Formula	Case	Theory	Remark	Result
SiH₃CH₃(a) → SiH₂CH₃(a) + H(a) on the Si-terminated (111) face of TiSi₂, Strukturbericht C54	-	optB88-vdW//rev-vdW-DF2	the same calculation in rev-vdW-DF2 missed its lab check; only an estimate, as no saddle converged	activation energy (Ea) relative to the adsorbed reactant state 0.09 eV; apparent activation barrier, referenced to the gas-phase reactant -0.33 eV
reaction CoCp(CO)* → Co(Cp)* + CO* on Al/Co-terminated CoAl(110)	-	RPBE//rev-vdW-DF2	the top lies below the separated reactants or products	activation energy (Ea) relative to the adsorbed reactant state -0.06 eV
*CHC(C)CHCHC → *CHCHC + *CHCC on the Si-terminated (111) facet of NiSi₂	-	optB88-vdW//rev-vdW-DF2	the same calculation in rev-vdW-DF2 missed its lab check; the surface itself rearranges	activation energy (Ea) relative to the adsorbed reactant state 1.02 eV
dissociation of adsorbed RuH₂(PF₃)₄ into adsorbed RuH(PF₃)₄ and adsorbed H on the Ru/Si-terminated (110) surface of CsCl-type RuSi	-	optB88-vdW//rev-vdW-DF2	the same calculation in rev-vdW-DF2 missed its lab check	activation energy (Ea) relative to the adsorbed reactant state 0.28 eV; apparent activation barrier, referenced to the gas-phase reactant -0.69 eV
reaction Mo(CH2CHCH2)(Cp)* → Mo(CH2CHCH2)* + (Cp)* on Mo(111)	-	rev-vdW-DF2	this method missed its lab check; DFT didn't follow the whole path	activation energy (Ea) relative to the adsorbed reactant state 0.95 eV
dissociation step *Ti(NH₃)I → *TiI + *NH₃ on the (100) facet of TiN terminated by both N and Ti	-	r²SCAN+rVV10//rev-vdW-DF2	the same calculation in rev-vdW-DF2 missed its lab check	activation energy (Ea) relative to the adsorbed reactant state 0.45 eV
the reaction H2* → 2 H* on Rh(111) precovered with 13.9 H per nm²	1.01 nm² cell	RPBE//rev-vdW-DF2	the saddle is mainly another motion than the bond's breaking	activation energy (Ea) relative to the adsorbed reactant state 0.00 eV; reverse barrier height, Eb,rev, from products at infinite separation on the surface 0.71 eV; apparent activation barrier, referenced to the gas-phase reactant 0.08 eV; ΔΔE_TS (covered − clean, each vs. gas phase) 0.27 eV
HCO(ads) → CH(ads) + O(ads) on ε-TaN(101̄1) (N termination)	-	RPBE//rev-vdW-DF2	-	activation energy (Ea) relative to the adsorbed reactant state 1.25 eV
bond-breaking step that turns adsorbed CH₃CH₂CH into adsorbed CH₃CH₂C plus hydrogen adatom on Ni/Si-terminated NiSi(111)	-	RPBE//rev-vdW-DF2	-	activation energy (Ea) relative to the adsorbed reactant state 1.14 eV
the reaction Mo(PF3)6* → Mo(PF3)5* + PF3* on Si-terminated Mo3Si(110)	-	RPBE//rev-vdW-DF2	the reactant is unbound in this method, so this means little	activation energy (Ea) relative to the adsorbed reactant state 1.54 eV
reaction AlH(CH3)2* → AlH(CH3)* + CH3* on Al-terminated θ-CuAl2(001) precovered with 15.7 Al per nm²	1.46 nm² cell	optB88-vdW//rev-vdW-DF2	the same calculation in rev-vdW-DF2 missed its lab check on clean surfaces' barriers	activation energy (Ea) relative to the adsorbed reactant state 0.44 eV; reverse barrier height, Eb,rev, from products at infinite separation on the surface 0.53 eV; apparent activation barrier, referenced to the gas-phase reactant -0.98 eV; ΔΔE_TS (covered − clean, each vs. gas phase) 0.37 eV
decomposition of surface-bound CH₂CH(O)CHCH to surface-bound CH₂CH(O)CHC and hydrogen adatom on Ir(111)	-	rev-vdW-DF2	this method missed its lab check	activation energy (Ea) relative to the adsorbed reactant state 0.15 eV
H₂_ads → 2 H_ads on Ru(101̄5) (C₂H₅ precoverage = 5.9 nm⁻²)	1.35 nm² cell	optB88-vdW//rev-vdW-DF2	the same calculation in rev-vdW-DF2 missed its lab check on clean surfaces' barriers; the layer rearranges into a lower form than its reference; it may split as it lands; the barrier may be too high, as the path starts above the reactants' lowest state; counts from the reactant's rearranged layer; the top may be too high, as its layer is in a higher form than the reactant's; the search may have missed a lower arrangement of the layer	activation energy (Ea) relative to the adsorbed reactant state 0.56 eV
decomposition of adsorbed Mo(NH₃)Cl₂ to adsorbed MoCl₂ and NH₃ over the Mo/N-terminated (001) surface of β-Mo₂N	-	r²SCAN+rVV10//rev-vdW-DF2	the same calculation in rev-vdW-DF2 missed its lab check	activation energy (Ea) relative to the adsorbed reactant state 0.94 eV
*Al(C₂H₅)Cl₂ → *AlCl₂ + *C₂H₅ on the Al-terminated (110) facet of Al₃Ti	-	optB88-vdW//rev-vdW-DF2	the same calculation in rev-vdW-DF2 missed its lab check	activation energy (Ea) relative to the adsorbed reactant state 0.42 eV; apparent activation barrier, referenced to the gas-phase reactant -1.41 eV
decomposition of surface-bound HCHO to surface-bound CH₂ and oxygen adatom on W(110)	-	r²SCAN+rVV10//rev-vdW-DF2	the same calculation in rev-vdW-DF2 missed its lab check	activation energy (Ea) relative to the adsorbed reactant state 0.35 eV; apparent activation barrier, referenced to the gas-phase reactant -2.50 eV
the reaction MoO(OH)Cl2* → MoOCl2* + OH* on Si-terminated hexagonal MoSi2(10-11)	-	RPBE//rev-vdW-DF2	-	activation energy (Ea) relative to the adsorbed reactant state 0.30 eV
reaction Ti(CH3)(Cp)* → Ti(Cp)* + CH3* on Si-terminated TiSi(210) (axes b < c < a)	-	RPBE//rev-vdW-DF2	-	activation energy (Ea) relative to the adsorbed reactant state 1.07 eV
loss of one H atom from adsorbed CH₃CH(CH₃)NCCH₃ to the surface, forming CH₃C(CH₃)NCCH₃* and H*, on Si-terminated CoSi₂(111)	-	RPBE//rev-vdW-DF2	-	activation energy (Ea) relative to the adsorbed reactant state 1.42 eV
the reaction Ta(CH3)2* → Ta(CH3)* + CH3* on Si-terminated TaSi2(10-12)	-	rev-vdW-DF2	this method missed its lab check	activation energy (Ea) relative to the adsorbed reactant state 0.23 eV
bond-breaking step that turns adsorbed SiH₂F into adsorbed SiHF plus hydrogen adatom on Co/Si-terminated CoSi(100)	-	RPBE//rev-vdW-DF2	the top lies below the separated reactants or products	activation energy (Ea) relative to the adsorbed reactant state 0.26 eV
decomposition of surface-bound CH₂C to surface-bound CHC and hydrogen adatom on Cu(111)	-	r²SCAN+rVV10//rev-vdW-DF2	the same calculation in rev-vdW-DF2 missed its lab check	activation energy (Ea) relative to the adsorbed reactant state 1.03 eV